Calculated properties

## wurtzite AlN (P63mc), C–Ga complex (C(N)–Ga(Al)), charge 0, spin 1/2, about C1 symmetry, nucleus: Al with 3 N at 1.87 to 1.89 Å and 1 C at 2.04 Å, 2.04 Å from the atom with the most spin
PBEsol on HSE06 geometries results
remark: the isotropic part lacks core polarization
isotropic ²⁷Al hyperfine coupling a: 44.6 MHz
axial ²⁷Al hyperfine coupling b (A∥ = a + 2b): 15.7 MHz